Computed values

Q: What does r2SCAN ΔSCF give for gallium-site beryllium next to a missing arsenic atom in CuAu-type In0.5Ga0.5As (In and Ga in alternate (001) planes (the real alloy is mostly random), charge 0, atom: As with 1 Be at 2.21 Å, 1 Ga at 2.46 Å and 2 In at 2.62 Å, 2.2 Å from the defect) (remark: such values missed their lab check; one k-point can split like atoms by about 0.3 eV)?
A: The As 3d BE shift vs. pristine crystal is -0.19 eV, the As 3d BE shift due to initial-state effects, relative to the perfect lattice is -0.28 eV and the final-state relaxation contribution to the As 3d BE shift from the perfect-lattice value is 0.09 eV.